Calculated properties

Compound; Case; Theory; Remark; Isotropic hf interaction constant a of ⁶⁹Ga [MHz]; ⁶⁹Ga anisotropic hyperfine parameter b (A∥ = a + 2b) [MHz]
GaN (gallium mononitride); Fe–vacancy complex (Fe_Ga–v_N), charge +3, spin 5/2, about C3v symmetry, nucleus: Ga with 4 N at 1.93 to 1.95 Å, 5.0 Å from the atom with the most spin, mean of 3 alike; HSE06 hybrid DFT; the isotropic part lacks core polarization; 0.41; 0.14